DFT results

MACE-MPA-0 (machine-learned potential) gives Ni₃Co₄Mn (space group P4̄m2) (-1% uniaxial strain parallel to [001]) a mean atomic volume of 11.2 Å3/atom.